Computed values

When the elementary step Pt(CH3)* → Pt(CH2)* + H* on the Si-terminated (011) surface of PtSi (axes b < a < c) is calculated with rev-vdW-DF2 (remark: this method missed its lab check; the barrier may be too low, as DFT didn't follow the whole path), the forward barrier Ea,fwd, referenced to the adsorbed reactant is 0.82 eV. We ran optB88-vdW//rev-vdW-DF2 on the reaction Ta(CH3O)3(NH3)* → Ta(CH3O)3* + NH3* on N-terminated ε-TaN(10-11) (remark: the same calculation in rev-vdW-DF2 missed its lab check) and found that its forward barrier Ea,fwd, referenced to the adsorbed reactant is 0.91 eV. When the surface reaction CH3CHCHC* → CH2CHCHC* + H* on the Al-terminated γ-TiAl(110) surface is calculated with r²SCAN+rVV10//rev-vdW-DF2 (remark: the same calculation in rev-vdW-DF2 missed its lab check; the slab's lower magnetic state isn't used), the forward barrier Ea,fwd, referenced to the adsorbed reactant is 1.26 eV. When CHNH2* dissociation to CHNH* + H* at the (111) surface of iridium is calculated with rev-vdW-DF2 (remark: this method missed its lab check), the forward barrier Ea,fwd, referenced to the adsorbed reactant is 1.14 eV. When the reaction SiC* → C* + Si* on Si-terminated C54-TiSi2(111) is calculated with RPBE//rev-vdW-DF2, the forward barrier Ea,fwd, referenced to the adsorbed reactant is 1.26 eV. When the splitting of surface-bound Mo(NH3)Br4 into surface-bound Mo(NH2)Br4 and one hydrogen adatom on the (001) face of beta-Mo2N terminated by molybdenum and nitrogen is calculated with optB88-vdW//rev-vdW-DF2 (remark: the same calculation in rev-vdW-DF2 missed its lab check), the forward barrier Ea,fwd, referenced to the adsorbed reactant is 1.27 eV. We ran r²SCAN+rVV10//rev-vdW-DF2 on the dissociation of adsorbed SiI2N(CH3)2 into adsorbed N(CH3)2 and SiI2 on the Si-terminated (112) surface of tetragonal WSi2 (remark: the same calculation in rev-vdW-DF2 missed its lab check) and found that its forward barrier Ea,fwd, referenced to the adsorbed reactant is 0.26 eV. When the dissociation of adsorbed SiHCH3 into adsorbed CH3 and SiH on the Si-terminated (112) surface of tetragonal MoSi2 is calculated with r²SCAN+rVV10//rev-vdW-DF2 (remark: the same calculation in rev-vdW-DF2 missed its lab check), the forward barrier Ea,fwd, referenced to the adsorbed reactant is 1.05 eV. When SiClI2* dissociation to SiI2* + Cl* over Si-terminated TiSi(210) (lattice constants b < c < a) is calculated with optB88-vdW//rev-vdW-DF2 (remark: the same calculation in rev-vdW-DF2 missed its lab check; only an estimate, as no saddle converged), the forward barrier Ea,fwd, referenced to the adsorbed reactant is 0.00 eV. When the reaction CHCO* → CHC* + O* on W(110) is calculated with optB88-vdW//rev-vdW-DF2 (remark: the same calculation in rev-vdW-DF2 missed its lab check), the forward barrier Ea,fwd, referenced to the adsorbed reactant is 0.76 eV. We ran rev-vdW-DF2 on the elementary step SiF3I* → SiF3* + I* on the Si-terminated (011) surface of IrSi (axes b < a < c) (remark: this method missed its lab check) and found that its forward barrier Ea,fwd, referenced to the adsorbed reactant is 0.41 eV and its transition-state energy relative to the gas-phase reactant is -0.01 eV. We ran rev-vdW-DF2 on the reaction Ru(EtCp)(dmpd)* → Ru(cyclo[C(CH2CH3)CCHCHCH])(dmpd)* + H* on Ru(10-15) (dmpd: 2,4-dimethylpentadienyl) (remark: this method missed its lab check; the barrier may be far too high, as the path may not begin at the reactant's lowest pose) and found that its forward barrier Ea,fwd, referenced to the adsorbed reactant is 1.01 eV and its transition-state energy relative to the gas-phase reactant is -3.11 eV.